| crystal | symmetry | theory | computed bandgap energy [eV] |
|---|---|---|---|
| HgZnGeS4 | I-4 | r2SCAN | 1.75 |
| AgScSe2 | P-3m1 | HSE06 | 1.57 |